First-principles data

At the PBEsol on HSE06 geometries level, interstitial H next to interstitial O in hexagonal La2O3 (P-3m1) (charge 0, spin 1/2, about Cs symmetry, nucleus: La with 7 O at 2.29 to 2.96 Å and 1 H at 2.81 Å, 4.1 Å from the atom with the most spin) (remark: this charge is never the stable one; the isotropic part lacks core polarization) shows an A_iso(¹³⁹La) of 58.1 MHz and a lanthanum-139 axial hyperfine parameter b (with A∥ = a + 2b) of 28.8 MHz.